Simulation summary

## Sr5Pt4 (space group Pnma)
r2SCAN meta-GGA results
magnetic moment: 0.00 μB per atom

## Y6MnBi2 (space group P-62m)
r2SCAN meta-GGA results
magnetic moment: 0.15 μB per atom

## t-lanthanum vanadate
r2SCAN meta-GGA results
magnetic moment: 0.00 μB per atom

## beta-MgMoO4 (space group C2/m)
r2SCAN meta-GGA results
magnetic moment: 0.00 μB per atom